[r²SCAN] Sc4ZrC3SbHF in P63mc, No. 186: formation enthalpy = -1.26 eV per atom
[r²SCAN] W3TeS5 in C2/m, No. 12: formation enthalpy = -0.75 eV per atom
[r²SCAN] phenakite-type LiZnAsO4: formation enthalpy = -1.76 eV per atom
[r²SCAN] Y2Pd in Pnma, No. 62: formation enthalpy = -0.62 eV per atom